First-principles data

C10H4O4Pb(101) (space group P-1), PbO-terminated, with PbH8C19O5 beneath, from the bulk band edges by r2SCAN+rVV10 → electron affinity 3.25 eV